Calculated properties

| Formula | Case | Functional | Remark | Result |
|---|---|---|---|---|
| otherwise clean Si(001) 2×1 surface with one P atom in the nearest equivalent outermost-layer site not bonded to the site | reaction SiH2* → SiH* + H* (decomposition of an adsorbed fragment; the group's H moves to a surface Si atom that is two bonds from its site) bridging the two atoms of one dimer (Si and Si), 2.36 nm² surface cell | r2SCAN+rVV10 | not checked against measurements | reaction energy -0.08 eV |
| reaction Ru(chd)* + O* → Ru(cyclo[CH2CHCHCHCHCH])* + OH* on Ru(10-11) | chd: 1,3-cyclohexadiene | RPBE//rev-vdW-DF2 | this method puts whole depositions too far uphill | ΔE_r (each adsorbed species calculated separately) 0.25 eV |
| the reaction CH2CO* → CH2C* + O* on Cu(111) | - | optB88-vdW//rev-vdW-DF2 | not checked against measurements | ΔE_r (each adsorbed species calculated separately) 0.56 eV |
| splitting of CHNH2* into co-products NH2* and CH* on the (111) face of iridium | - | r2SCAN+rVV10//rev-vdW-DF2 | not checked against measurements | ΔE_r (each adsorbed species calculated separately) -0.38 eV |
| Si3H8_ads + Cl_ads → SiH3SiH2SiH2_ads + HCl_ads over PtSi(011) with Si termination (cell axes b < a < c) | - | RPBE//rev-vdW-DF2 | not checked against measurements | ΔE_r (each adsorbed species calculated separately) 0.58 eV |
| bare WC(0001), ending in W | reaction MoCl5 → MoCl4* + Cl* at a full inhibitor layer of aniline (bound by aniline → C6H6N* + ½ H2; 3.4 per nm²), 0.88 nm² cell | optB88-vdW//r2SCAN+rVV10 | not checked against measurements; other bonds change too | reaction energy before product desorption, relative to the separated reactants -4.20 eV |
| reaction Ti(N(CH3)2)2N* + H* → Ti(N(CH3)2)N* + HN(CH3)2* on N/Ti-terminated TiN(100) | - | RPBE//rev-vdW-DF2 | this method puts whole depositions too far uphill | ΔE_r (each adsorbed species calculated separately) 0.79 eV |
| CH3C* dissociation into CH3* and C* on the Ru/Si-terminated (110) surface of CsCl-type RuSi | - | optB88-vdW//rev-vdW-DF2 | not checked against measurements | ΔE_r (each adsorbed species calculated separately) 0.89 eV |
| 1,3-cyclohexadiene dissociation (C6H8* → cyclo-CH2CHCHCHCHCH* + H*) on Ni(111) | chd: 1,3-cyclohexadiene | rev-vdW-DF2 | not checked against measurements | ΔE_r (each adsorbed species calculated separately) -0.55 eV |
| amorphous HfO2 with 6.7×10¹⁴ OH/cm² | reaction [C2H5O]* + HfI4 → I* + [C2H5O]HfI3 at a full inhibitor layer of ethanol (bound by EtOH + OH* → C2H5O* + H2O; 5.9 per nm²), less one molecule per cell,, 1.19 nm² supercell | rev-vdW-DF2//r2SCAN+rVV10 | not checked against measurements; one patch of a glass that a learned potential made | E(separated products) − E(separated reactants) -0.50 eV |
| reaction HI* → H* + I* on Sc/Si-terminated ScSi(010) (axes c < a < b) | - | rev-vdW-DF2 | not checked against measurements; the program warned about an electronic state | ΔE_r (each adsorbed species calculated separately) -2.41 eV |
| glassy AlF3 | ligand transfer F* + Hhfac → hfac* + HF, which hands hfac to a top Al atom (originally bonded to 5 F), 1.39 nm² surface cell | rev-vdW-DF2//r2SCAN+rVV10 | not checked against measurements; one site of one small amorphous model; the product has a lower form | energy of reaction between the separated reactants and the separated products 0.55 eV; energy change on desorption of the gaseous product 0.44 eV |
| H/Si(001)-(2×1), H-covered everywhere but the reaction site | reaction GeCl2(g) → GeCl2* (addition to dangling bonds; the Ge atom bridges the two sites) at the two atoms of one dimer (bare Si and bare Si), 2.36 nm² surface cell | HSE06-D3(BJ)//r2SCAN+rVV10 | not checked against measurements | reaction energy from separated reactants to product -1.95 eV |
| SiHI2* dissociation to SiI2* + H* at the (111) surface of molybdenum | - | r2SCAN+rVV10//rev-vdW-DF2 | not checked against measurements | ΔE_r (each adsorbed species calculated separately) -0.40 eV |
| clean (110) facet of W | reaction MoO2Cl2 → MoOCl2* + O* at a full inhibitor layer of 3-hexyne (bound by hexyne → C6H9* + ½ H2; 3.4 per nm²), 1.48 nm² supercell | r2SCAN+rVV10 | not checked against measurements | reaction energy before product desorption, relative to the separated reactants -3.28 eV |
| otherwise clean Ge(001)-(2×1) surface | reaction BH* → B* + H* (decomposition of an adsorbed fragment; the group's H moves to a surface Ge atom that is two bonds from its site) bridging the two atoms of one dimer (Ge and Ge), 2.56 nm² surface cell | RPBE//r2SCAN+rVV10 | not checked against measurements | reaction energy 0.27 eV |
| CCCCC(ads) → CCC(ads) + C2(ads) on Si-terminated t-WSi2(112) | - | optB88-vdW//rev-vdW-DF2 | not checked against measurements; the surface itself rearranges | ΔE_r (each adsorbed species calculated separately) 0.81 eV |
| decomposition of adsorbed NH3 to adsorbed NH2 and adsorbed H on the silicon-terminated (10-11) face of hexagonal MoSi2 | - | RPBE//rev-vdW-DF2 | not checked against measurements | ΔE_r (each adsorbed species calculated separately) -0.54 eV |
| reaction CH* → C* + H* on N-terminated ε-TaN(10-11) | - | rev-vdW-DF2 | not checked against measurements | ΔE_r (each adsorbed species calculated separately) 0.56 eV |
| amorphous SiO2 with 4.1×10¹⁴ OH/cm² | reaction O-H* + AlMe2(OiPr) → O-AlMe(OiPr)* + CH4 (AlMe2(OiPr) = isopropoxodimethylaluminium), 1.45 nm² supercell | r2SCAN+rVV10 | not checked against measurements; one patch of a glass that a learned potential made; the slab has a lower form | E(separated products) − E(separated reactants) -3.22 eV |
| amorphous TiO2 with 4.1 OH per nm² | reaction O-[C6H11]* + Ru(EtCp)2 → O-Ru(EtCp)* + [C6H11]EtCp (Ru(EtCp)2 = bis(ethylcyclopentadienyl)ruthenium) at a full inhibitor layer of 3-hexyne (bound by hexyne + H* → C6H11*; 2.7 per nm²), 1.46 nm² cell | r2SCAN+rVV10 | not checked against measurements; one patch of a glass that a learned potential made; the separated products may be too high | E(separated products) − E(separated reactants) 1.82 eV |
| fluorine-passivated β-Ga2O3(010) with 11.6 fluorine atoms per nm² | ligand transfer F* + SiCl4 → Cl* + SiFCl3, which hands Cl to a top Ga atom (originally bonded to 3 F and 2 O), 1.37 nm² surface cell | rev-vdW-DF2//r2SCAN+rVV10 | not checked against measurements; the ligand ends on another atom; the surface is metastable, as it has a lower form | energy of reaction between the separated reactants and the separated products -0.81 eV |
| hydroxylated monoclinic ZrO2(-111), with 4.5 bridging OH per nm² | reaction Hf(NMe2)4 → Hf(NMe2)3* + NMe2* (Hf(NMe2)4 = tetrakis(dimethylamido)hafnium), 1.33 nm² cell | rev-vdW-DF2//r2SCAN+rVV10 | not checked against measurements | reaction energy before product desorption, relative to the separated reactants -1.99 eV |
| the reaction Al(CH3)2Cl2* → Al(CH3)Cl2* + CH3* on Al/Rh-terminated RhAl(110) | - | optB88-vdW//rev-vdW-DF2 | this method puts whole depositions too far uphill | ΔE_r (each adsorbed species calculated separately) -0.35 eV |